Simulation summary

| Compound | Symmetry | Method | Average volume per atom [Å³ per atom] |
|---|---|---|---|
| monoclinic CaLa5Si12ON21 | Cm | HSE | 12.4 |
| tetragonal ScPaHf23Si7O64 | P-42m | r²SCAN | 10.7 |